DFT results

Calculations on BaPt2B2C (I4/mmm) with r2SCAN meta-GGA yield a calculated band gap of 0.00 eV.